Calculated properties

At the r2SCAN+rVV10 level, Cmcm HfGe2(010) on I4/mcm Zr2Ni(110) shows a work of separation (WoS) of 3.87 J m-2, a shortest interatomic distance across the interface of 2.72 Å and a Φ(HfGe2) − Φ(Zr2Ni) of 1.70 eV. At the r2SCAN with HSE06 band edges level, the β-Ga2O3 (010)–TiSi interface (remark: this method failed its lab check) shows an electron barrier height of 0.10 eV and a hole barrier height of 4.09 eV. According to HSE06 with r2SCAN's spin-orbit shift, a MoSTe/MoTe2 heterobilayer has a theoretical E_g(MoTe2) of 1.367 eV and a theoretical E_g(MoSTe) of 1.490 eV. According to r2SCAN with HSE06 band edges, crystalline HfNbC2 on top of amorphous Al2O3, with 4.5 O/nm² at the interface (remark: a learned potential made the glass; doubtful) has a hole barrier height of 4.333 eV. At the r2SCAN meta-GGA level, the ZnO (0001)–NiB interface shows an interfacial energy σ of 1.22 J m-2. At the r2SCAN meta-GGA level, the AlN (000-1)–TaCr2 interface shows an interfacial energy σ of 2.86 J m-2. According to r2SCAN+rVV10, a film of R-3c Ga2O3 (0001) on F-43m InAs (111)A has a work of separation (WoS) of 0.97 J m-2, a shortest interatomic distance across the interface of 2.35 Å and an interface dipole potential of 0.06 eV. At the r2SCAN+rVV10 level, Fm-3m HoAs(100) on R-3m MgB9N(0001) shows a shortest interatomic distance across the interface of 2.15 Å and an interface dipole potential of -0.22 eV. According to r2SCAN with HSE06 band edges, the Si (100)–PtSi interface, with interfacial Ir (remark: this method failed its lab check) has an electron barrier height of 0.83 eV and a hole barrier height of 0.29 eV. At the r2SCAN with hybrid band edges level, the interface between amorphous Si0.7Lu0.3O1.85 and 4H-SiC (remark: a learned potential made the glass) shows an E_v(4H-SiC) - E_v(Si0.7Lu0.3O1.85) of 3.025 eV. At the a dielectric-dependent hybrid + SOC level, the YScO3/CaZrO3 interface, coherently strained to (001)-oriented SrTiO3 shows an E_v(YScO3) - E_v(CaZrO3) of 0.547 eV, a theoretical E_g(YScO3) of 6.835 eV and a theoretical E_g(CaZrO3) of 6.229 eV. According to r2SCAN meta-GGA, Mg_Ga substitutional defect at the interface between Pd(001) and GaN(0001) (0.71·10¹⁴ at./cm²) (remark: the reference site may not be converged; an idealized interface; this method failed its lab check on Si and Ge) has an E(solute at interface) − E(solute in bulk GaN) of -0.52 eV.